[r²SCAN+rVV10] orthorhombic NiCuAuSe in Cmcm: computed band gap = 0.00 eV
[DFT-r2SCAN] alpha-Cu2V2O7: shear modulus = 30 GPa, Young's modulus = 81 GPa
[the learned potential PET-OMATPES, at its own relaxed structure and not DFT's] trigonal CuNiTe2 in P-3m1: volume in a learned potential, at its own relaxed structure = 19.38 Å³ per atom, formation energy in a learned potential, at its own relaxed structures = -0.088 eV per atom, energy above rivals in a learned potential, at its own relaxed structures = 95 meV per atom
[DFT-HSE06] aragonite CaCO3 in Pnma: computed band gap = 6.22 eV
[DFT (r²SCAN)] rhombohedral LiBi2OsO6 in R3, start: r²SCAN: band gap of the r2SCAN run from which G0W0 starts = 1.09 eV
[DFT-r2SCAN] tetragonal Ba2HfOS3 in I4/mmm: volume = 24.8 Å³/atom
[r²SCAN+rVV10] tetragonal Fe2As in P4/nmm: formation energy = -0.04 eV/atom
[r²SCAN+DMFT at 600 K with a fixed double counting] tetragonal V2FeB2 in P4/mbm, double counting: fixed, bands: r2scan, kelvin: 600: magnetic ions' share of the states at the poorer edge of the gap by DMFT, taken as 0 if there is no gap or a wide band sets it = 0.00 %
[DFT-r2SCAN] AcMn2P2 in I4/mmm: bulk modulus = 76 GPa
[DFT-r2SCAN] orthorhombic NbV3Pd8 in Pmmm: largest atomic moment = 1.64 μB, magnetisation = 0.00 T, size of the spin polarisation at Fermi level = 0.00 %, lead of parallel spins over the best other order = -111 meV per magnetic atom
[DFT-r2SCAN] ScNi4Si3 in Amm2: net magnetic moment = 0.00 μB/atom
[DFT-r2SCAN] Mn3IrAl in P212121: density = 8.69 g/cm³, energy above competing phases = -22 meV/atom, cohesive energy = 4.54 eV/atom, states at Fermi level = 0.22 per eV per atom